1. P4SSc4Zn (No. 160): MACE-MPA-0 (machine-learned potential) formation energy per atom -0.94 eV per atom
2. AlLaPdZn2 (No. 44): DFT (PBEsol) formation energy per atom -0.53 eV per atom
3. CuIrTi (No. 107): r2SCAN-L formation energy per atom -0.52 eV per atom
4. Hf2S2Te4Zr (No. 12): rMS-RPBEl (remark: doubtful: it includes the strain energy of another functional's geometry) formation energy per atom -1.07 eV per atom
5. AgYGaSn (Pmmm): DFT (PBEsol) formation energy per atom -0.50 eV per atom
6. ordered Cs0.5Rb0.5MgSb (No. 99): DFT-LDA formation energy per atom -0.69 eV per atom
7. In3Zr5 (No. 65): DFT (r2SCAN) formation energy per atom -0.33 eV per atom
8. N2Ti3 (No. 167): DFT-LDA (remark: doubtful: it includes the strain energy of another functional's geometry) formation energy per atom -1.89 eV per atom
9. Ag2BaS3SeSi (No. 8): r2SCAN+D3(BJ) formation energy per atom -1.07 eV per atom
10. Hf2SnSTeSe4 (P1): r2SCAN+D3(BJ) (remark: doubtful: it relaxed to a cell whose proportions differ from the given one's by over 8%) formation energy per atom -1.09 eV per atom
11. Cl6Ge2RbTl (No. 146): DFT-LDA formation energy per atom -1.25 eV per atom
12. Al3HfN3Zr5 (No. 8): hybrid DFT (HSE06) formation energy per atom -1.16 eV per atom
13. Ga2O5Zn2 (No. 160): vdW-DF-cx (remark: doubtful: it includes the strain energy of another functional's geometry) formation energy per atom -1.76 eV per atom
14. S2Se2SnW (No. 187): BEEF-vdW (remark: doubtful: it relaxed to a cell whose proportions differ from the given one's by over 8%) formation energy per atom -0.26 eV per atom
15. AlV3Zr2 (No. 166): DFT (PBEsol) formation energy per atom -0.11 eV per atom
16. Al4CuIr2 (No. 166): hybrid DFT (HSE06) formation energy per atom -0.82 eV per atom